- reaction HCOOH* + O* → HCOO* + OH* on the Ru(10-15) surface: r2SCAN+rVV10//rev-vdW-DF2 (remark: not checked against measurements) reaction energy for separately adsorbed reactants and products -0.88 eV
- Al adatom on freestanding 1H-MoS2 (monolayer, ε = 4% biaxial tension) with one S vacancy on each side, nearest to each other, adsorbed state, relaxed: r2SCAN+rVV10 (remark: this method missed its lab check) out-of-plane distance from the center plane of the sheet 1.41 angstrom
- MoSe2/WSe2/MoSe2 trilayer with AbA BcB AbA stacking (bottom to top), atomic planes listed from the bottom, A/B/C for anions, layers strained to share one in-plane unit cell: rev-vdW-DF2 with spin-orbit coupling (remark: not checked against measurements) Ev(K) vs. top-surface vacuum level -5.076 eV, wavefunction weight on layer 1 from the bottom at the valence band edge Ev 1 %, wavefunction weight on layer 2 from the bottom at the valence band edge Ev 98 %, wavefunction weight on layer 3 from the bottom at the valence band edge Ev 1 %, CBM energy at 0.56 of the distance from Γ to K, referenced to the top-surface vacuum level -4.168 eV, layer 1 contribution to the CBM (layers counted from the bottom) 35 %
- SiH2Cl2 on AlN(0001) with 75% of top Al sites capped by NH2 and 25% by NH3, coverage 1.00 × 10¹⁴ cm⁻², molecular state: HSE06-D3//r2SCAN+rVV10 (remark: not checked against measurements; the slab has an unscreened polarization field) adsorption energy (negative if bound) -0.42 eV
- beta-Si3N4 (space group P63/m), La on Si's site, charge -1, La relaxed off the site, like an interstitial beside a vacancy: r2SCAN La displacement from the ideal lattice site 2.18 angstrom
- the gas-phase ligand exchange SnCl2 + Si2H6 → SnHCl + SiH3SiH2Cl: ωB97X-D3(BJ) activation entropy at 298 K and 1 bar relative to the separated reactants on the singlet surface -163.3 J/(mol K), ZPVE term in the enthalpy barrier for the singlet channel with respect to infinitely separated reactants 3.4 kJ mol⁻¹
- alpha-quartz SiO2, vacant Si site paired with the H interstitial, charge +1, spin 1, about C1 symmetry, nucleus: Si with 4 O at 1.58 to 1.69 Å, 3.9 Å from the atom with the most spin: HSE06 (remark: the isotropic part lacks core polarization) Si-29 contact hyperfine constant -0.01 MHz, ²⁹Si anisotropic HFCC A_aniso (A∥ = A_iso + 2A_aniso) -0.31 MHz
- amorphous phase of In-Ga-Zn-O with 4:2:3 cation stoichiometry, O atom (bonded to 3 In and 1 Zn; 2.71 Å from the defect) at interstitial H (charge -1; as a hydroxyl; nearest metals Zn at 2.5 Å, In at 2.5 Å, In at 2.5 Å, In at 2.7 Å and Zn at 2.9 Å): HSE06 on r2SCAN geometries (remark: such values missed their lab check; a learned potential made the glass; it may ionize in a larger cell; metals trap two of the electrons, and in HSE06 such forms are almost never as stable as charge +1) nuclear quadrupole coupling constant C_Q of ¹⁷O 2.30 MHz
- amorphous In-Ga-Zn oxide (In:Ga:Zn = 3:1:2), O atom (bonded to 2 In, 1 Ga and 1 Zn; 2.95 Å from the defect) at interstitial H (charge -1; as a hydroxyl; nearest metals Zn at 2.2 Å, In at 2.4 Å, In at 2.6 Å, In at 2.7 Å and Ga at 3.0 Å): HSE06 on r2SCAN geometries (remark: such values missed their lab check; a learned potential made the glass; metals trap two of the electrons, and in HSE06 such forms are almost never as stable as charge +1) nuclear quadrupole coupling constant C_Q of ¹⁷O 3.35 MHz
- ordered InAs0.25P0.75 (space group No. 215), Sn substituting for P, ordered alloy: HSE06 (remark: not checked against measurements) (+/0) defect level above the top of the valence band 0.19 eV, (+/0) defect level below the bottom of the conduction band 0.95 eV, (0/-) defect level above the top of the valence band 0.47 eV, (0/-) defect level below the bottom of the conduction band 0.67 eV
- InOF → InO + F (gas phase): CCSD(T)//ωB97X-D3(BJ) (remark: not checked against measurements) bond strength (BDE, 0 K) 4.12 eV
- amorphous phase of In-Ga-Zn-O with 2:1:2 cation stoichiometry, Ga atom (bonded to 4 O at 1.82 to 1.88 Å) (the lower in coupling of 2 such), undefected host, quenched structure no. 1: r2SCAN with semicore states (remark: such values missed their lab check; a learned potential made the glass) ⁷¹Ga quadrupolar coupling constant C_Q -18.4 MHz
- amorphous InGaZnO4 of low density (4.75 g/cm³), O atom (neighbours In at 2.09 Å (which has 5 O), In at 2.14 Å (5 O), In at 2.22 Å (5 O), In at 2.32 Å (5 O); 2.66 Å from the defect) at an O vacancy (charge +2; the missing O was bonded to 3 In; nearest metals In at 2.3 Å, In at 2.5 Å, In at 2.7 Å, Ga at 3.2 Å and Ga at 3.6 Å): r2SCAN (remark: not checked against measurements; a learned potential made the glass; without the cell's charged background, about 0.2 eV higher per unit of positive charge; with the core hole its sign may differ) initial-state contribution to the O 1s binding energy shift from the average over O atoms in the defect-free film 0.87 eV, initial-state chemical shift of the O 1s XPS binding energy from the same atom's defect-free value 0.96 eV
- gas-phase reaction Hf(CH3O)(MeCp)2(CH3) + cyclo[OSiH2OSiH2] → Hf(OSiH2OSiH2OCH3)(MeCp)2(CH3), second reactant: a molecular model of a siloxane ring of two Si; surface modeled: silica: ωB97M-V//ωB97X-D3(BJ) (remark: not checked against measurements) 298 K reaction enthalpy -166.4 kJ mol⁻¹, Gibbs free energy of the products relative to the reactants at 100 °C and 1 bar -103.9 kJ mol⁻¹, Gibbs free energy of the products relative to the reactants at 200 °C and 1 bar -85.6 kJ mol⁻¹, Gibbs free energy of the products relative to the reactants at 300 °C and 1 bar -67.2 kJ mol⁻¹, Gibbs free energy of the products relative to the reactants at 400 °C and 1 bar -48.7 kJ mol⁻¹
- bare W(110) surface, surface W atom (bonded to 10 W, and to O and Mo of the adsorbate; level with the adsorbate-free surface's top heavy atom; one of 3 alike) beside the adsorbed product of the step MoO2Cl* → MoO2* + Cl* (earlier: MoO2Cl2 dissociates at its bond to Cl), surface coverage 0.88 nm⁻²: r2SCAN ΔSCF on r2SCAN+rVV10 geometries (remark: its lab check passed, but had no case like this; the product may have lower forms) W 4f7/2 binding energy (referenced to the Fermi level, calibrated to one measured line) 31.25 eV, W 4f7/2 CLS relative to the substrate component -0.14 eV, initial-state contribution to the W 4f7/2 core-level shift relative to the substrate peak -0.12 eV, final-state term of ΔEB(W 4f7/2) relative to the substrate peak -0.02 eV
- Ta3Ru5B2 (space group P4/mbm), r2SCAN structure: HSE06 + Boltzmann transport with a constant relaxation time (remark: the same calculation in r2SCAN missed its lab check on Hall coefficients for a constant mean free path; so anisotropic that a polycrystal's value can lie far from the mean) ordinary Hall coefficient for B ∥ a and ωcτ ≪ 1 at 295 K (RH < 0 for electrons) -8.73 ×10⁻¹⁰ m³/C, ordinary weak-field Hall coefficient at 295 K with the field along the c axis (negative for electron-like carriers) 29.4 ×10⁻¹⁰ m³/C, ordinary Hall coefficient R0 in the weak-field limit at 295 K, averaged over directions (negative for electron-like carriers) 3.97 ×10⁻¹⁰ m³/C